Simulation summary

an intermediate complex in the ligand exchange VOCl₃ + Al(C₂H₅)₃ → VO(C₂H₅)Cl₂ + Al(C₂H₅)₂Cl in the gas phase (spin singlet, V-Cl retained and V-C formed, other reacting bonds absent) was studied in ωB97X-D3(BJ), where its separation of the aluminum and chlorine atoms between which the reaction forms a bond equals 3.51 Å and its MBO(Al–Cl) for the bond formed during the reaction equals 0.00.

Cobalt in an interstitial position in 4H-silicon carbide (polytype 4H, +1 charge state, 2 unpaired electrons, without free-carrier scattering, defect density 1×10^20 cm^-3) was studied in HSE06 (partly with r2SCAN force constants) + T-matrix and Boltzmann transport (remark: the same calculation in r2SCAN missed its lab check on dopants that give free carriers; the defect's scattering is probably a little low; leaves out scattering by the defect's spin or reorientation), where its κ_lat perpendicular to c at 300 K equals 216 W m⁻¹ K⁻¹ and its κL ∥ c at 300 K equals 188 W m⁻¹ K⁻¹.

The reaction Sn* + 4 F* + 4 HCOOH(g) → Sn vacancy + Sn(HCOO)4(g) + 4 HF(g) at a top Sn atom (originally bonded to 5 O and 1 F) on fluorinated rutile SnO2(110), with 9.3 F per nm² (1.29 nm² cell) was studied in r2SCAN+rVV10 (remark: this method missed its lab check on which materials etch; sensitive to the slab's thickness), where its overall reaction energy per removed atom equals 5.39 eV.

A Ga atom (bonded to 6 O; 4.00 Å from the defect) at interstitial H (charge -1; as a hydroxyl; nearest metals Ga at 2.4 Å, Ga at 2.6 Å, Zn at 2.7 Å, Ga at 2.8 Å and In at 3.0 Å) in amorphous In-Ga-Zn oxide (In:Ga:Zn = 1:4:1) was studied in LAK on r2SCAN geometries (remark: such values missed their lab check; a learned potential made the glass; it may ionize in a larger cell; metals trap two of the electrons, and in HSE06 such forms are almost never as stable as charge +1), where its ⁷¹Ga quadrupole coupling constant (C_Q) equals 9.3 MHz.

Within r2SCAN+rVV10, the reaction As-As + HCl → As-Cl + H-As of one molecule with one As-As bond in As₂Se₃ in non-crystalline form (one bond chosen as typical (2.52 Å), attacked As coordinated by 2 Se and 1 As, leaving As by 2 Se and 1 As, angles to the bond 93°, 106°) (remark: a learned potential made the glass) is found to have a zero-point energy correction to the pre-reaction complex energy (relative to the free gas and the empty glass) of 0.03 eV and a ΔZPE of reaction (vs. free molecule + bare glass) of 0.06 eV.

Within DD-RSH-CAM, molybdenum in an interstitial position in m-hafnium oxide (remark: a lower state may be missing; less sure for a partly filled d or f shell; this method missed its lab check) is found to have a charge-state transition level (-1/-2) referenced to the VBM of 6.26 eV and a charge-state transition level (-1/-2) under the CBM of 0.59 eV.

The recoil ejection of O from the surface of rearranged form of fluorinated β-Ga2O3(010), with terminal F and bridging F (PKA: O with 3 O–Ga bonds to the surface, depth from topmost atom: 1.75 Å, E_PKA = 9.664 eV, direction: outward normal, cell: 1.37 nm², temperature: 0 K, one trajectory) was studied in r2SCAN molecular dynamics, where its spin moment inside the atomic spheres of the oxygen at 5.08 fs equals 0.00 μB, its spin moment inside the atomic spheres of the oxygen at 10.68 fs equals 0.00 μB, its spin moment inside the atomic spheres of the oxygen at 16.34 fs equals 0.00 μB, its spin moment inside the atomic spheres of the oxygen at 25.75 fs equals 1.17 μB, its spin moment inside the atomic spheres of the oxygen at 38.05 fs equals 1.34 μB and its spin moment inside the atomic spheres of the oxygen at 53.85 fs equals 1.47 μB.

Within ωB97M-V/C-PCM//B3LYP-D4, water attack on cluster-modeled SiGe (Si(OH)F₂-GeH₃) with Si-Ge bond rupture in aqueous solution (in neat water with 3 additional explicit waters, associative route) (remark: this method missed its lab check) is found to have a complexation free energy at 25 °C (reactant complex minus separated reactants) of 17.1 kJ mol⁻¹, a first transition-state Gibbs energy referenced to infinitely separated reactants (silicon–oxygen bond formation and 2 hydrogen transfers, 25 °C) of 63.2 kJ mol⁻¹, a G_rel of the 1st intermediate (adduct, T = 25 °C, referenced to separated reactants) of 38.1 kJ mol⁻¹, a Gibbs free energy of TS2 (Si–Ge bond cleavage) relative to the separated reactants at 25 °C of 77.8 kJ mol⁻¹, a ΔG(IM2) relative to isolated reactants (bond cleaved, new group on central atom, T = 25 °C) of 62.4 kJ mol⁻¹ and a ΔGPC relative to isolated reactants (T = 25 °C) of -88.0 kJ mol⁻¹.

Within transition-state theory with Eckart tunneling on CCSD(T)//ωB97X-D3(BJ), the gas-phase abstraction pathway from Si(CH₃)₄ + CH₃ to Si(CH₂)(CH₃)₃ + CH₄ (remark: this method's rates of abstraction were about tenfold off measurements) is found to have a common logarithm of the high-pressure limiting rate coefficient in cm³ molecule⁻¹ s⁻¹ at 100 °C of -18.4, a common logarithm of the high-pressure limiting rate coefficient in cm³ molecule⁻¹ s⁻¹ at 200 °C of -17.2, a common logarithm of the high-pressure limiting rate coefficient in cm³ molecule⁻¹ s⁻¹ at 300 °C of -16.3 and a common logarithm of the high-pressure limiting rate coefficient in cm³ molecule⁻¹ s⁻¹ at 400 °C of -15.7.

An O atom (bonded to 3 In; 3.05 Å from the defect) at an O vacancy (charge +2; the missing O was bonded to 2 In and 2 Ga; nearest metals Ga at 2.0 Å, Ga at 2.1 Å, In at 2.6 Å, In at 2.7 Å and In at 3.6 Å) in amorphous In-Ga oxide (In:Ga = 3:1) was studied in LAK on r2SCAN geometries (remark: such values missed their lab check; a learned potential made the glass), where its ¹⁷O C_Q equals 4.04 MHz.

Within r2SCAN ΔSCF on r2SCAN+rVV10 geometries, a surface Al atom (bonded to 3 O, and to S of the adsorbate; 0.4 Å above the adsorbate-free surface's top heavy atom) beside adsorbed atomic S on bare α-Al2O3(0001) (coverage 0.73 per nm²) (remark: its lab check passed, but had no case like this) is found to have an Al 2p3/2 core-level shift with respect to the substrate line of 0.13 eV, an initial-state Al 2p3/2 chemical shift referenced to the substrate signal of -0.05 eV and an Al 2p3/2 core-level shift from the substrate line (final-state part only) of 0.18 eV.

Within r2SCAN, an O atom (bonded to 3 In and 1 Zn; 3.90 Å from the defect) at interstitial H (charge -1; as H on metal; nearest metals In at 1.9 Å, In at 2.0 Å, Ga at 2.7 Å, In at 3.1 Å and Zn at 3.2 Å) in amorphous multicomponent oxide with In, Ga and Zn cations in a mole ratio of 2:3:1 (remark: such values missed their lab check; a learned potential made the glass; usually not the lowest form at this charge; includes a lasting rearrangement of the glass) is found to have a ¹⁷O C_Q of -2.49 MHz and an electric-field-gradient (EFG) asymmetry η of 0.30.